Simulation summary

(2×1) reconstruction of clean Si(001), band of the Si-C stretch of CH3 bonded to Si (mixed with the wag of SiH2 bonded to C and Ge; one mode per cell) at the reacting site after the step SiH3CH3(g) → SiH2CH3* + H* (at neighbouring atoms of two dimers in one row (bare Ge and bare Ge)), simulation cell of 2.4 nm²
functional: r²SCAN+rVV10
remark: not checked against measurements; this method's intensities are noisy on Si and Ge, and weak ones by twofold or more; the product may have lower forms
infrared band strength per cell for out-of-plane polarisation: 3.4 km/mol

α-cristobalite SiO2(101) with 4.9 single silanols per nm², band of the twist of CH2 bonded to two C (mixed with the rock of CH3 bonded to C; bend of CH bonded to two C and Ru; one mode per cell) at the reacting site after the step O-H* + Ru(EtCp)(dmpd) → O-Ru(EtCp)* + Hdmpd (dmpd = 2,4-dimethylpentadienyl), 1.6 nm² cell
functional: r²SCAN+rVV10
remark: not checked against measurements; the product may have lower forms
infrared band strength per cell for out-of-plane polarisation: 1.0 km/mol